Compound, Case, Functional, Remark, Result
amorphous Ta16.5Al10Zr5.8O67.7, -, r2SCAN+rVV10, a learned potential made the glass; this method failed its lab check; its conductivities tend to be low, Allen-Feldman thermal conductivity at room temperature 0.757 W/mK; thermal diffusivity κ/(ρc) at room temperature 0.329 mm²/s
amorphous Sn20.8Ga12.1Zn3.7O63.4, -, r2SCAN+rVV10, a learned potential made the glass, isochoric specific heat capacity from harmonic phonons at 500 K 0.486 J/g·K; isochoric specific heat capacity from harmonic phonons at 600 K 0.502 J/g·K
amorphous SiC0.81N0.571 (2.856 g/cc), -, r2SCAN with HSE06's shift, a learned potential made the glass; this method failed a lab check: refractive index, n at 633 nm 2.507
"amorphous nickel-tantalum-boron-phosphorus (44 at.% Ni, 31 at.% Ta, 18 at.% B and 7 at.% P)", -, r²SCAN, a learned potential made the glass, KG electrical resistivity at room temperature 191 micro-ohm cm
amorphous Zn21.7Ge11.6W5.4O61.2, -, r2SCAN+rVV10, a learned potential made the glass, isochoric specific heat capacity from harmonic phonons at 100 K 0.206 J/g·K; isochoric specific heat capacity from harmonic phonons at 150 K 0.292 J/g·K; isochoric specific heat capacity from harmonic phonons at 200 K 0.356 J/g·K; isochoric specific heat capacity from harmonic phonons at 250 K 0.404 J/g·K; isochoric specific heat capacity from harmonic phonons at room temperature 0.441 J/g·K; isochoric specific heat capacity from harmonic phonons at 400 K 0.491 J/g·K
"amorphous germanium-silicon-selenium (29 at.% Ge, 35 at.% Si and 36 at.% Se)", -, r2SCAN+rVV10, a learned potential made the glass; its conductivities tend to be high, Cahill minimum lattice thermal conductivity at room temperature 0.53 W/mK; high-temperature minimum thermal conductivity (Cahill model) 0.56 W/mK; vL 3.96 km/s; transverse sound velocity 2.30 km/s
amorphous Si80La8Mg6Ti6 oxide, -, HSE, a learned potential made the glass, theoretical energy gap including band tails 4.710 eV
amorphous GeO2, "C on Ge's site, mean over sites", r²SCAN, the same calculation in HSE06 failed its lab check; a learned potential made the glass, (+/0) level relative to the valence band maximum 0.26 eV; (0/−) level relative to the valence band maximum 4.50 eV; (−/2−) level relative to the valence band maximum 3.12 eV; (0/2−) level relative to the valence band maximum 3.95 eV